hybrid DFT (HSE06) gives a neutral Ga-on-In antisite in InGa4BP6 in P3m1 (48-atom cell, from the pure elements) (remark: doubtful: it includes the strain energy of another functional's geometry) a formation enthalpy of -0.80 eV.